First-principles data

HSE06 predicts that Mg3Se2S [P-3m1] has a calculated bandgap energy of 2.82 eV.

DD-r²SCANH with spin-orbit coupling predicts that Li4HgCdSn2S8 [P1] has a calculated bandgap energy of 3.59 eV.

r²SCAN predicts that ZrAl3-type MnPd3 has a ΔEf of -0.37 eV/atom.

r²SCAN predicts that NaOH·H2O [P2_1/c] has a ΔEf of -1.27 eV/atom. As measured, NaOH(H2O) (Pbca) has a formation enthalpy of -732.7 kJ/mol (298 K).

r²SCAN gives CsIr8Zn2Al4As2 [P4/mmm] a ΔEf of -0.63 eV/atom.

HSE06 predicts that Sc7IrMo8O32 [C2/m] has a calculated bandgap energy of 1.68 eV.

r²SCAN gives Zr24RuW7N48(021) [Cm] a surface energy σ of 0.96 J/m².

r²SCAN+rVV10 gives MgAgSb [F-43m] a mass density of 6.19 g/cm^3, a decomposition energy (negative if stable) of 20 meV per atom, a cohesive energy per atom of 2.85 eV/atom and an electronic DOS g(EF) of 0.12 per eV per atom.

r²SCAN predicts that MgSn2O5(100) [Cmcm] has a surface energy σ of 0.98 J/m².

r²SCAN gives the (111) surface of KLa2InO5 [I4/mcm] a surface energy σ of 0.84 J/m².

r²SCAN predicts that Ba2AgO3 [Pbcm] has a mass density of 6.53 g/cm^3, a decomposition energy (negative if stable) of 16 meV per atom and a cohesive energy per atom of 4.61 eV/atom.

r²SCAN gives BiW2S4Cl2F(01-2) [P1] (remark: may be polar) a surface energy σ of 0.49 J/m².

r²SCAN+U gives W(AsO3)(AsO4) [P3] (remark: the crystal is unstable) an energy cost of O2 loss of 1.52 eV per molecule.

r²SCAN predicts that Ti3Re23Si3 [Cm] (element: Si) has a surface energy for the energetically favored orientation and termination of 2.32 J/m², a work function ϕ of the energetically favoured termination of the easiest-to-form crystal face of 4.60 eV and a Si fraction of the lowest-energy surface in top view of 67 %.

r²SCAN+rVV10 gives Cs2ZnInBi2 [Ibam] a net magnetization of 0.00 μB per atom.

r²SCAN+rVV10 gives marcasite-type NiSe2 [Pnnm] a net magnetization of 0.00 μB per atom.